Q: What does HSE give for Li₈P₂S in Immm?
A: The calculated minimum direct band gap is 2.07 eV and the calculated energy gap including spin-orbit interaction is 2.07 eV.

Q: What does HSE give for PbRhH2F8 in C2/m?
A: The calculated minimum direct band gap is 1.91 eV.